| formula | symmetry | theory | E_form [eV per atom] |
|---|---|---|---|
| CNb2Si | R-3m | PET-OMAD-S (machine-learned potential) | -0.5 |
| cubic perovskite potassium lead tribromide | - | GGA-PBEsol | -1.3 |